Simulation summary

Li2MnF6 (Cmmm)
functional: PBE+U
remark: doubtful: it includes the strain energy of another functional's geometry
energy difference ΔE with respect to the P42/mnm ordered configuration: 107.1 meV/atom

magnesium metaniobate (No. 65)
functional: optB88-vdW
remark: doubtful: it includes the strain energy of another functional's geometry
energy difference ΔE with respect to the P42/mnm ordered configuration: 32.72 meV/atom

Li2AgF6 (Cmmm)
functional: SevenNet-0 (machine-learned potential)
energy difference ΔE with respect to the P42/mnm ordered configuration: 53.14 meV/atom

VCr2O6 (P-421m)
functional: PET-OMat-S (machine-learned potential)
energy difference ΔE with respect to the P42/mnm ordered configuration: -9.794 meV/atom